BiLiNa2 (No. 194) / PBEsol / bulk modulus: 21 GPa
K2LiYI6 (R3) / PBEsol / bulk modulus: 15 GPa
Cd2HgS2Se (No. 160) / PET-OMAD-S (machine-learned potential) / bulk modulus: 56 GPa
CaIn2O4 (No. 11) / MACE-MPA-0 (machine-learned potential) / bulk modulus: 89 GPa
CaCdCu4 (No. 216) / HSE06 / bulk modulus: 76 GPa
Ir2MgTa (No. 47) / r²SCAN / bulk modulus: 203 GPa
C6HfTa4V (No. 164) / PBEsol / bulk modulus: 321 GPa
AlN8Sc6Y (No. 65) / PBEsol / bulk modulus: 208 GPa
ZrNiAl (P63/mmc) / PET-OMat-S (machine-learned potential) / bulk modulus: 132 GPa
Al3CuNiPt (No. 99) / HSE06 / bulk modulus: 160 GPa
CaSc2SnO6 (R3) / SevenNet-0 (machine-learned potential) / bulk modulus: 144 GPa
Mg2AuAl3 (R-3m) / PBEsol / bulk modulus: 78 GPa
AlAsB2GaSb3 (No. 6) / SevenNet-l3i5 (machine-learned potential) / bulk modulus: 60 GPa
K2ScH5 (P4/mmm) / vdW-DF3-opt1 / bulk modulus: 16 GPa
AlMo4 (No. 87) / PBEsol / bulk modulus: 237 GPa
Ga2S3TeTl2 (No. 156) / MACE-MPA-0+D3(BJ) (machine-learned potential) / bulk modulus: 30 GPa
Hf3N4Nb (No. 25) / PBEsol / bulk modulus: 271 GPa
Br3ClI4Se4 (No. 1) / HSE06+D3(BJ) / bulk modulus: 11 GPa
Mg2OS3 (No. 4) / PBEsol / bulk modulus: 72 GPa
CdMg2Se4Zn (No. 8) / PBEsol / bulk modulus: 52 GPa
Ag3LaNi2 (No. 191) / SevenNet-l3i5 (machine-learned potential) / bulk modulus: 91 GPa
Li3CaRu2Ga6 (R3m) / PET-OMat-S (machine-learned potential) / bulk modulus: 77 GPa
Si6VW2 (No. 69) / PET-OMAD-S (machine-learned potential) / bulk modulus: 202 GPa
NaO6SbTi2 (No. 12) / MACE-MPA-0 (machine-learned potential) / bulk modulus: 70 GPa
Sr2CuAl (R3m) / MACE-MPA-0 (machine-learned potential) / bulk modulus: 19 GPa
Ti3Mo5 (C2) / PBEsol / bulk modulus: 208 GPa
Al2LiSc3 (No. 123) / SevenNet-l3i5 (machine-learned potential) / bulk modulus: 59 GPa
Al2Ga3InP6 (No. 8) / PBEsol / bulk modulus: 82 GPa
BiLaRb2Se4 (No. 10) / PET-MAD-S 1.6 (machine-learned potential) / bulk modulus: 33 GPa
AlTiZn (No. 71) / PBEsol / bulk modulus: 119 GPa
CdInLaSr (No. 216) / PET-MAD-S 1.6 (machine-learned potential) / bulk modulus: 41 GPa
CaClNSr (No. 166) / LDA / bulk modulus: 67 GPa